Calculated properties

Crystal; System; Functional; Remark; Result
t-HfO2 (001) slab in vacuum (P42/nmc, 6 cation layers); indexed on a 3.6 × 3.6 × 5.2 Å cell, with 2 HCl taken up on each face per 25 Å² cell; r²SCAN on r²SCAN+rVV10 geometries; not checked against measurements; "specific surface energy (mean of both faces, relative to the crystal and free HCl at 0 K) -0.13 J m-2; energy with respect to the bulk monoclinic (P21/c) phase and isolated HCl at 0 K 113.9 meV per cation; parent-crystal ΔE vs. bulk monoclinic (P21/c) 147.5 meV per cation; average adsorption energy E_ads per HCl molecule, referenced to the clean slab (negative if favourable) -1.279 eV"
a free-standing (111) film of 5 cation layers cut from cubic (Fm-3m) ZrO2; at +1.5% biaxial strain, bare, held to its symmetry; LDA on r²SCAN+rVV10 geometries; "not checked against measurements; keeps its phase only while its symmetry is held"; "specific surface energy (mean of both faces, relative to the equally strained crystal) 1.39 J m-2; E − E_bulk(monoclinic P21/c, unstrained) 526.0 meV per cation; absolute vacuum-level difference between the two surfaces 0.00 eV"
a free-standing (101) film of 4 cation layers cut from polar orthorhombic (Pca21) Hf0.5Zr0.5O2; polar axis c, Hf and Zr in alternate planes, 1×2 cell, with 1 × (O²⁻ added on the positive face and O²⁻ taken off on the negative face) per 74 Å² cell; PBEsol on r²SCAN+rVV10 geometries; "not checked against measurements; it may have no barrier to the lower form; only metastable"; "specific surface energy (mean of both faces) 1.68 J m-2; energy with respect to the bulk monoclinic (P21/c) phase 1019.3 meV per cation; reaction energy ΔEr for placing charges on the bare slab's two surfaces (per pair, exothermic if negative) -0.252 eV; vacuum level on the side the polarization points toward minus that on the opposite side 0.15 eV"